Computed values

At the r2SCAN meta-GGA level, an In-on-Si substitution in post-perovskite MgSiO3 (1 in 12) shows a net spin magnetic moment per cell of 0.977 μB and a maximum atom-resolved spin moment of 0.049 μB.
According to r2SCAN meta-GGA, a neutral In vacancy (site 1 of 2) in orthorhombic In2S3 (Fddd) (40-atom cell) has a net spin magnetic moment per cell of 3 μB and a maximum atom-resolved spin moment of 0.569 μB.
At the optB88-vdW level, a neutral Ca vacancy in CaH2O2 (P-3m1) (45-atom cell) shows a net spin magnetic moment per cell of 2 μB and a maximum atom-resolved spin moment of 0.181 μB.
At the TASK level, a neutral N vacancy (next to 2 B) in Al2B4N3P3 (C222) (48-atom cell) shows a net spin magnetic moment per cell of 0.919 μB and a maximum atom-resolved spin moment of 0.157 μB.
According to DFT (PBEsol), a B-on-Si substitution in monoclinic K3SiTe3 (C2/m) (1 in 4) (remark: doubtful: the moment doesn't fit the electron count, so bands are partly filled on this k-mesh) has a net spin magnetic moment per cell of 0.750 μB and a maximum atom-resolved spin moment of 0.079 μB.
According to DFT (PBEsol), a neutral In vacancy (site 2 of 4) in In4Ga3P6As (Imm2) (28-atom cell) (remark: doubtful) has a net spin magnetic moment per cell of 0.990 μB.
According to DFT-LDA, Ir substituting for Ge in rutile GeO2 (P42/mnm) (1 in 8) has a net spin magnetic moment per cell of 1 μB and a maximum atom-resolved spin moment of 0.581 μB.
At the TM level, a neutral Bi vacancy in triclinic NiBiAsO5 (P-1) (32-atom cell) shows a net spin magnetic moment per cell of 5.001 μB and a maximum atom-resolved spin moment of 1.519 μB.
According to AM05, a C-on-P substitution in tetragonal Li5PS (P4/mmm) (1 in 8) has a net spin magnetic moment per cell of 0.999 μB and a maximum atom-resolved spin moment of 0.482 μB.
At the r2SCAN meta-GGA level, Zr substituting for La in LaCoH6 (R-3m) (1 in 4) (remark: doubtful) shows a net spin magnetic moment per cell of 0.333 μB and a maximum atom-resolved spin moment of 0.105 μB.
According to DFT (PBEsol), an In-on-Zn substitution (site 1 of 2) in trigonal MgCdZn2Se4 (P3m1) (1 in 8) (remark: doubtful: the moment doesn't fit the electron count, so bands are partly filled on this k-mesh) has a net spin magnetic moment per cell of 0.555 μB and a maximum atom-resolved spin moment of 0.118 μB.
At the TASK level, a Ge-on-Al substitution in tetragonal CsAlTe2 (I4/mcm) (1 in 8) shows a net spin magnetic moment per cell of 0.982 μB and a maximum atom-resolved spin moment of 0.150 μB.
At the r2SCAN meta-GGA level, a neutral Ca vacancy in Ca2TiO4 (Fddd) (28-atom cell) shows a net spin magnetic moment per cell of 2 μB and a maximum atom-resolved spin moment of 0.364 μB.
At the LDA+U level, Cr substituting for Sc in thortveitite (Sc2Si2O7) (C2/m) (1 in 8) shows a net spin magnetic moment per cell of 3 μB and a maximum atom-resolved spin moment of 2.891 μB.
According to AK13, an Al-on-B substitution in rhombohedral MnB2TiO6 (R-3) (12.5% Al) has a net spin magnetic moment per cell of 20 μB and a maximum atom-resolved spin moment of 4.662 μB.
According to r2SCAN meta-GGA, In substituting for Sr in SrSiO3 (Pm-3m) (1 in 8) has a net spin magnetic moment per cell of 1 μB and a maximum atom-resolved spin moment of 0.471 μB.
According to r2SCAN meta-GGA, Mo substituting for Cu in chalcopyrite CuAlS2 (I-42d) (1 in 8) has a net spin magnetic moment per cell of 5 μB and a maximum atom-resolved spin moment of 3.043 μB.
According to r²SCAN+D3(BJ)-ATM, a neutral O vacancy in tetragonal Ba2IrO4 (P4/mmm) (28-atom cell) (remark: not the ground state) has a net spin magnetic moment per cell of 8 μB and a maximum atom-resolved spin moment of 1.341 μB.
According to r²SCAN+rVV10, a Te-on-Se substitution (site 2 of 3) in hexagonal La3MnGaSe7 (P63) (1 in 28) (remark: not the ground state) has a net spin magnetic moment per cell of 20 μB and a maximum atom-resolved spin moment of 4.471 μB.
At the r2SCAN meta-GGA level, Si substituting for S in zinc-blende BeS (F-43m) (1 in 27) shows a net spin magnetic moment per cell of 2 μB and a maximum atom-resolved spin moment of 0.503 μB.
According to DFT (PBEsol), an Ag-on-Hg substitution in trigonal HgZn2S2Se (P3m1) (1 in 4) (remark: doubtful: the moment doesn't fit the electron count, so bands are partly filled on this k-mesh) has a net spin magnetic moment per cell of 0.553 μB and a maximum atom-resolved spin moment of 0.081 μB.
According to HSEsol, a neutral O vacancy in double perovskite Ba2LuIrO6 (30-atom cell) has a net spin magnetic moment per cell of 6 μB and a maximum atom-resolved spin moment of 1.255 μB.
At the r²SCAN+D3(BJ)-ATM level, a neutral Zr vacancy (site 1 of 2) in rhombohedral La4Zr3O12 (R-3) (38-atom cell) shows a net spin magnetic moment per cell of 4 μB and a maximum atom-resolved spin moment of 0.621 μB.
According to DFT (PBEsol), a neutral Ti vacancy (site 1 of 3) in monoclinic HfTi3O8 (Cm) (36-atom cell) has a net spin magnetic moment per cell of 4 μB and a maximum atom-resolved spin moment of 0.562 μB.